First-principles data

rev-vdW-DF2 predicts that the reaction Zr(CH3O)(MeCp)2(CH3)(g) + 2 SiH3CH3(g) → ZrSi2(s) + MeCpH(g) + cyclo[C(CH2)CHCHCHCH](g) + 3/2 C2H4(g) + HCHO(g) + 5 H2(g) (MeCpH: 1-methylcyclopentadiene) (remark: this method missed its lab check, putting depositions too far uphill) has a ΔE_rxn (electronic) of 6.07 eV, a ΔG_rxn (200 °C, each gas at 1 bar) of 1.44 eV, a ΔG_rxn (300 °C, each gas at 1 bar) of 0.62 eV and a ΔG_rxn (400 °C, each gas at 1 bar) of -0.19 eV.
r2SCAN gives O_i defect in amorphous In-Ga-Zn oxide, cation ratio In:Ga:Zn = 1:3:6 (site hosting a peroxo group at defect charge 0, each O bound to two Zn (1.96, 1.98 Å for one and 2.01, 2.07 Å for the other), Fermi level at the bottom of the conduction band, with respect to 1/2 O2) (remark: a learned potential made the glass; not checked against measurements, and a related check on crystals missed; one site in one model) an energy required to form the defect in charge state -2 of -1.29 eV.
HSE06 on r2SCAN geometries gives an O atom (bonded to 2 In and 1 Zn at 1.92 to 2.13 Å) in amorphous ternary oxide containing indium and zinc in a mole ratio of 1 to 1 (quenched, defect-free, sample ID 7) (remark: such values missed their lab check; a learned potential made the glass) a ¹⁷O quadrupolar coupling constant C_Q of 5.54 MHz.
rev-vdW-DF2 predicts that the reaction H2* → 2 H* on Si-terminated tetragonal WSi2(112) precovered with 4.8 CH per nm² (surface cell area 1.24 nm²) (remark: not checked against measurements; the surface itself rearranges) has a reaction energy for separately adsorbed reactants and products of -1.34 eV.
r2SCAN+rVV10 predicts that the reaction Al(CH3)2* + H* → AlCH3* + CH4(g) (elimination from an adsorbed fragment; the group's CH3 leaves with the other site's H) at two bonded surface atoms (Ga-H and N-Al(CH3)2) on otherwise adsorbate-free GaN(10-10) surface (1.32 nm² surface cell) (remark: the surface rearranged as it relaxed) has a transition-state interatomic distance of the C–H bond made in the reaction of 1.33 Å, a TS bond length of the Al–C bond that is cleaved of 2.19 Å, a TS bond length of the Ga–H bond that is cleaved of 1.96 Å and a lower bound on ν‡ (imaginary mode, absolute value) of 934 cm^-1.
r2SCAN+rVV10 predicts that the band of the bend of CH bonded to two C and three Mo (mixed with the bend of CH bonded to two C, Mo and Pt; the 2nd highest in wavenumber of 4 such; one mode per cell) at the reacting site after the step Pt(MeCp)Me3 → Pt(MeCp)Me2* + Me* on Mo(110) (clean) (cell area 1.1 nm²) (remark: other bonds also changed, which the equation doesn't show; the product may have lower forms) has a relative contribution of the named vibration to the band of 35 %.
r2SCAN+rVV10 predicts that Si(OEt)4 adsorbed on fluorinated β-Ga2O3(010), with 2.9 terminal F and 8.7 bridging F per nm² (intact molecule, surface coverage 0.73 nm^-2) (remark: the surface is metastable, as it has a lower form) has a shortest O-Ga bond length between adsorbate and surface of 1.96 Å, a shortest Si-F bond length between adsorbate and surface of 1.85 Å, a largest Si-O bond length change upon adsorption of 0.124 Å, a largest C-O bond length change upon adsorption of 0.054 Å and a largest-magnitude change in C-C bond length on adsorption (signed) of -0.011 Å.
optB88-vdW//rev-vdW-DF2 predicts that Al–Cl bond cleavage in Al(CH3CH(CH2)CH3)Cl* to give Al(CH3CH(CH2)CH3)* and Cl* on Al-terminated Ni2Al3(10-11) (remark: this method puts whole depositions too far uphill) has a reaction energy for separately adsorbed reactants and products of -0.48 eV.
r2SCAN+rVV10 predicts that the reaction O-H* + O-AlMe2* → (O)2AlMe* + CH4 (later ligand exchange; following O-H* + AlMe3 → O-AlMe2* + CH4; the grafted Al is bonded to one O and one OH of the surface) on α-cristobalite SiO2(101) with a single-silanol density of 4.9 nm⁻² (1.63 nm² supercell) (remark: charges from the smooth valence density) has a QTAIM charge on the reacting O atom at the transition state of -1.54 e, a QTAIM charge on the reacting H atom at the transition state of 0.53 e, a QTAIM charge on the reacting Al atom at the transition state of 2.40 e and a QTAIM charge on the reacting C atom at the transition state of -0.74 e.
r2SCAN ΔSCF on r2SCAN+rVV10 geometries predicts that a surface Zn atom (bonded to 4 O; 1.2 Å below the adsorbate-free surface's top heavy atom; one of 3 alike) beside reacted SiHCl3 (split into Cl2HSi (on O) and Cl (on Zn)) on ZnO(0001) (wurtzite, hydroxylated, 5.6 bridging OH/nm²) (0.92 nm⁻² coverage) (remark: its lab check passed, but had no case like this; the slab has an unscreened polarization field; other products may be lower) has a relaxation contribution to the Zn 2p3/2 chemical shift with respect to the substrate peak of 0.22 eV.
PBEsol on HSE06 geometries gives a substitutional Ti impurity at the Hf site neighboring Li at an interstitial site in baddeleyite-type HfO2 (charge 0, spin 1/2, about C1 symmetry, nucleus: Hf with 7 O at 2.06 to 2.26 Å, 3.39 Å from the atom with the most spin) a ∫(ρ↑ − ρ↓) dV over the atom's Voronoi cell of 0.007 electrons.
r2SCAN+rVV10 predicts that a surface Mg atom (bonded to 4 O, and to F of the adsorbate; 0.1 Å below the adsorbate-free surface's top heavy atom; one of 2 alike) beside the adsorbed product of the step WF6 → WF5* + F* on bare MgO(100) (coverage 0.71 per nm²) (remark: the product may have lower forms) has a smallest bonded Mg–O distance of 2.00 Å, a longest Mg–O bond of 2.07 Å and a Mg–F bond length to the adsorbate of 2.15 Å.
r2SCAN predicts that a Zn atom (bonded to 4 O; to 5 O without the defect; 3.80 Å from the defect) at interstitial H (charge -1; as a hydroxyl; nearest metals Zn at 2.4 Å, Zn at 2.6 Å, In at 2.7 Å, In at 2.8 Å and In at 2.8 Å) in amorphous ternary oxide containing indium and zinc in a mole ratio of 2 to 1 (remark: such values missed their lab check; a learned potential made the glass; it may ionize in a larger cell; metals trap two of the electrons, and in HSE06 such forms are almost never as stable as charge +1) has a C_Q (e²qQ/h) of ⁶⁷Zn of -22.3 MHz and an EFG asymmetry parameter η of 0.29.
B3LYP-D4/C-PCM gives the first transition state in the aqueous cleavage of the B-O bond of B(OH)2-OSi(OH)3 (a cluster model of borosilicate glass) by HF2⁻ (6 further explicit waters, etchant at 1 mol/L, associative path; at this point: B-F forms) an internuclear distance of the scissile B–O bond to the leaving group of 1.397 Å, a modulus of the imaginary frequency ω_i of 242 cm^-1, a forming B–F bond distance of 1.868 Å and a bond angle between the attacking and departing groups of 100 degrees.
r2SCAN on HSE06 geometries gives Mg on Hf's site next to W on Hf's site in HfZrO4 (Pc) (polar orthorhombic phase, Hf and Zr in alternate (001) planes, charge -1, spin 1/2, about C1 symmetry) an integrated spin density summed over all Hf sites of 0.01 electrons, an integrated spin density summed over all Mg sites of 0.00 electrons, an integrated spin density summed over all O sites of 0.21 electrons, an integrated spin density summed over all W sites of 0.73 electrons and an integrated spin density summed over all Zr sites of 0.04 electrons.
r2SCAN+rVV10 gives the etch step *SnF2 + *O + HF(g) + HF(g) → *SnF2-F + *O-H + HF(g) (HF splitting its H-F bond over SnF2 and O, with a second HF as the proton's relay) on fluorinated (110) surface of rutile SnO2, with terminal and bridging F at 4.7 and 4.7 nm⁻² respectively (Sn site with starting neighbours O 2.02, O 2.02, O 2.03, O 2.03, F 2.08, F 2.08 Å, cell area 1.29 nm²) (remark: sensitive to the slab's thickness; charges from the smooth valence density) a q_Bader(reacting O) at the TS of -1.29 e and a q_Bader(reacting Sn) at the TS of 2.64 e.
HSE06 + one-dimensional multiphonon theory predicts that P on Si's site next to a vacancy of Si in 4H-SiC (P63mc) (on the hexagonal site of Si and the quasi-cubic site of Si, net spin 2 μB at charge +1 and 3 μB at charge 0, in a metastable form at charge +1) (remark: the same atoms are lower as another defect; may be a broken-symmetry spin state; the spin is unsure; such values missed their lab check badly, and real capture can be far faster) has a σ_p(T = 300 K) for direct multiphonon capture of a hole at a defect of charge 0 of 5.5e-17 cm², a σ_p(T = 150 K) for direct multiphonon capture of a hole at a defect of charge 0 of 5.6e-17 cm², a σ_p(T = 450 K) for direct multiphonon capture of a hole at a defect of charge 0 of 6.8e-17 cm², a hole trapping coefficient at 300 K via direct multiphonon emission, trap charge state 0 prior to capture of 5e-10 cm³/s and an activation energy of the hole capture cross section near 300 K for charge state 0 of 0.01 eV.
HISS gives O vacancy in amorphous In–Ti–O with a cation ratio In:Ti of 5:1 (Fermi energy at E_C, chemical potential set by ½O2) (remark: a learned potential made the glass; not checked against measurements; single trapped electrons weren't searched, and may be lower in hybrids; some of its traps are shallow in r2SCAN, and may ionise in a larger cell) a site-to-site variation (standard deviation) of ΔH_f for the defect with charge 0 of 0.65 eV.
HSE06 predicts that a Si atom (bonded to 1 O at 1.61 Å and 2 N at 1.65 to 1.70 Å; 2.6 Å from the defect's centre; 0.6 Å into the amorphous Si2N2O from the interface) at an O vacancy (charge +2; 2.8 Å into the amorphous Si2N2O from the interface) in a stack of Si2N2O-covered Si(001) (remark: one small model of the interface) has a ground-state intrinsic atomic orbital charge q_IAO of Si of 1.45 e.
ωB97M-V//ωB97X-D3(BJ) predicts that the gas-phase reaction CpIn + HI → InI + C5H6 has an Eckart tunnelling correction κ for the highest-energy TS at 100 °C of 1.7, an Eckart tunnelling correction κ for the highest-energy TS at 200 °C of 1.4, an Eckart tunnelling correction κ for the highest-energy TS at 300 °C of 1.2 and an Eckart tunnelling correction κ for the highest-energy TS at 400 °C of 1.2.
r2SCAN on PBEsol geometries gives randomly placed Ta atoms on Cu sites in Cu (Fm-3m) (5.8 per 100 lattice sites) a density of states at the Fermi level of 0.37 states/(eV atom).
HSE06 predicts that O-vacancy defect near the interface between HfO2 and Ge(001) (3.5 Å into amorphous HfO2 from interface 2, the lower (001) face of Ge against HfO2, site bonded to 3 Hf) (remark: one site in one model; the defect moves or rebonds away from this site; a lower structure may be missing; this method missed its lab check; includes rebonding) has a configuration-coordinate difference ΔQ between the +2 and 0 charge states of 13.1 amu^½ Å.
r2SCAN+rVV10//rev-vdW-DF2 gives the reaction Al(CH3CH(CH2)CH3)Cl2* → Al(CH3CH(CH2)CH3)Cl* + Cl* on Al-terminated D023-ZrAl3(110) (remark: the same calculation in rev-vdW-DF2 missed its lab check) an E_a from the adsorbed reactant of 0.15 eV and an apparent activation barrier, referenced to the gas-phase reactant of -2.03 eV.
LAK on r2SCAN geometries predicts that 4H-SiC:Cd (P63mc, 1.56% of C sites, [Cd] = 7.6×10²⁰ cm⁻³) (ordered array of neutral impurities on hexagonal (h) sites, 4 nearest-neighbor Si, pure host's r2SCAN lattice, local symmetry 3m, spin-orbit coupling neglected) (remark: not checked against measurements) has a calculated bandgap of the undoped material of 3.008 eV.